Formula & Space group & Method & v$_{L}$ (polycrystal) [km/s] & Shear sound speed (polycrystalline) [km/s] & θ$_{D}$^el [K] \\
\hline
SrCaZnGa & F$\bar{4}$3m, cubic & SevenNet-0 (machine-learned potential) & 3.557 & 1.851 & 204.8 \\